Computed values

We ran rev-vdW-DF2 on Al(C2H5)3_ad on the CoAl(110) facet terminated by both Al and Co and already bearing C2H5 at a surface density of 4.4 nm⁻² (in-plane cell area 0.91 nm²) (remark: an adsorbed state may be short-lived; it may split as it lands) and found that its Al–C bond length in the adsorbate is 1.98 Å and its length of the C–C bond in the adsorbed state is 1.54 Å.